DFT results

When In2Se5S in P1 is calculated with r²SCAN+D3(BJ), the maximum zone-centre phonon frequency ω_max of the modelled cell is 298.2 cm⁻¹ and the excess enthalpy over a mechanical mixture of P1 InSe3 and P1 InS3 is -4.842 meV per atom.
We ran r²SCAN+D4 on Ca2BaSiO5 in P-42m and found that its maximum zone-centre phonon frequency ω_max of the modelled cell is 926.5 cm⁻¹.
We ran MACE-MPA-0+D3(BJ) (machine-learned potential) on ZrSeHCl in R3m and found that its maximum zone-centre phonon frequency ω_max of the modelled cell is 1129 cm⁻¹.
We ran LDA on Mg2ZnCaO4 in Pmm2 and found that its maximum zone-centre phonon frequency ω_max of the modelled cell is 578.4 cm⁻¹ and its excess enthalpy over a mechanical mixture of Pmmn CaMgO2 and Pmmn ZnMgO2 is 28.96 meV per atom.
We ran HSE06 on Cd2Zn3SSe4 in Cm and found that its maximum zone-centre phonon frequency ω_max of the modelled cell is 302.5 cm⁻¹.
When CdTi4 in Fmmm is calculated with PET-MAD-S 1.6 (machine-learned potential), the maximum zone-centre phonon frequency ω_max of the modelled cell is 248.2 cm⁻¹.
We ran r²SCAN on Ti2ZrGeO8 in Pmmm and found that its maximum zone-centre phonon frequency ω_max of the modelled cell is 860.6 cm⁻¹.
We ran HSE06 on AlIn2YN4 in Pmm2 and found that its maximum zone-centre phonon frequency ω_max of the modelled cell is 696.8 cm⁻¹.
We ran r²SCAN on SnGe3O4 in R3 and found that its maximum zone-centre phonon frequency ω_max of the modelled cell is 501.5 cm⁻¹ and its excess enthalpy over a mechanical mixture of P213 SnO and P213 GeO is -7.563 meV per atom.
We ran r²SCAN+D3(BJ) on BaSrCa2O8 in C2/m and found that its maximum zone-centre phonon frequency ω_max of the modelled cell is 956.2 cm⁻¹.
When ZrLaNO2 in I2_12_12_1 is calculated with PBEsol, the maximum zone-centre phonon frequency ω_max of the modelled cell is 805.2 cm⁻¹.
We ran HSE06 on GaAl3Ag6Sr2 in P-6m2 and found that its maximum zone-centre phonon frequency ω_max of the modelled cell is 272.6 cm⁻¹ and its excess enthalpy over a mechanical mixture of P6/mmm SrAg3Ga2 and P6/mmm SrAg3Al2 is 1.325 meV per atom.